crystal; symmetry; system; functional; remark; result
cubic Y₂O₃; No. 206; Hf_Y-Hf_Y associate, charge -1, spin 1/2, on the Y site with 6 O at a mean 2.28 Å and the Y site with 6 O at a mean 2.28 Å, about C1 symmetry, nucleus: O with 4 Y at 2.23 to 2.27 Å, 4.42 Å from the atom with the most spin; r2SCAN on HSE06 geometries; in a test radical the isotropic part was over 25% off the all-electron value; "¹⁷O A_iso -15.4 MHz; uniaxial hyperfine constant b of the oxygen-17 nucleus (A∥ = a + 2b) -3.61 MHz"
unsupported (100) nanosheet comprising 6 cationic layers of orthorhombic Pca21-HfO₂; -; polar axis c, with 4 H2O taken up on each face per 25 Å² cell; HSE06 on r2SCAN+rVV10 geometries; "not checked against measurements; the bare film is only metastable; some molecules are loosely bound and turn easily; sensitive to the arrangement of H"; ionization potential change ΔI compared with the bare slab (bulk valence band top to vacuum level, both faces averaged) -2.40 eV
wurtzite GaN; P63mc; Cd on Ga's site next to interstitial F, charge -1, C1 but nearly Cs symmetry, local vibrational mode: the highest of 8, mostly of atoms other than the defect's F; DFT (r2SCAN); -; "squared amplitude of the normalised mass-weighted eigenvector on one N atom at a distance of 2.34 Å from the defect F 0.83; fraction of the mode's kinetic energy localized on the defect's F atom 0.05"
(001)-oriented polar orthorhombic Hf₀.₅Zr₀.₅O₂ (space group Pca2_1) between short-circuited nitrogen-terminated TiN(111) electrodes; -; 4 cation planes thick, ordered alloy, rock-salt TiN strained to fit the film, abrupt single-domain model, polarization counted from cubic fluorite, polarity named as it started, planes counted from the interface that the polarization points away from; r2SCAN+rVV10; "not checked against measurements; the film didn't stay uniform, so its phase and any polarization are only the starting ones; an electrode reconstructed"; "average cation Bader charge in cation layer 1 2.63 e; average cation Bader charge in cation layer 2 2.67 e; average cation Bader charge in cation layer 3 2.67 e; average cation Bader charge in cation layer 4 2.59 e"
ordered Hf₀.₅Zr₀.₅O₂; No. 7; W_Hf-F_O associate, polar orthorhombic phase, Hf and Zr in alternate (001) planes, charge +1, spin 1, on the O site with 2 Hf and 1 Zr at a mean 2.11 Å, about C1 symmetry, nucleus: Zr with 7 O at 2.03 to 2.29 Å, 3.38 Å from the atom with the most spin; hybrid DFT (HSE06); "hardly checked against measurements for such a metal; the isotropic part is numerically unsure by about 3 MHz; the isotropic part lacks core polarization"; isotropic component of the ⁹¹Zr hyperfine tensor -7.69 MHz
Al(CH₃)₂F/RuAl(110) with mixed Al/Ru termination; -; -; r2SCAN+rVV10//rev-vdW-DF2; "the same calculation in rev-vdW-DF2 missed its lab check on binding energies; some starts fell apart, so it may be short-lived; the slab's lower magnetic state isn't used"; "harmonic free energy of adsorption at 10 Pa and 200 °C -0.71 eV; harmonic free energy of adsorption at 10 Pa and 300 °C -0.43 eV; harmonic free energy of adsorption at 10 Pa and 400 °C -0.15 eV"
beta-Si3N4; P63/m; Sc on Si's site, charge 0, spin 1/2, about Cs symmetry, nucleus: Si with 4 N at 1.71 to 1.74 Å, 1.74 Å from the atom with the most spin, the lower in isotropic coupling's size of 2 such; hybrid DFT (HSE06); -; "net unpaired spin inside the atomic Voronoi polyhedron 0.004 electrons; site-projected net spin of s character (PAW sphere) -0.003 electrons; net p-electron spin within the atom's projector augmented-wave sphere -0.006 electrons; d-projected spin magnetization within the atom's PAW sphere 0.007 electrons"
C-type Sc₂O₃; -; N_O-Mg_Sc associate, charge +3, C1 symmetry; PBEsol at r2SCAN's lattice; -; "mean N–O distance (defect N to 2 O neighbours) 1.360 Å; mean Mg–O distance (defect Mg to 3 O neighbours) 2.012 Å"